First-principles data

Crystal; Symmetry; Case; Method; Nearest-neighbor distance averaged over all atoms [Å]; Distance between the top and bottom atomic planes of the slab [Å]; Separation of the closest pair of atoms [Å]
MgZnO2; R3m; (11-20) surface, 8.1 Å film; r2SCAN; 1.917; 6.445; 1.847